How well do first-principles methods describe MnHfF6 (R-3)?

Lattice constant c: experiment: 14.11 Å (LiSbF6 type, low-temperature form, at or below 185 K) | calculated: DFT-r2SCAN 14.22 Å; DFT-PBEsol 14.15 Å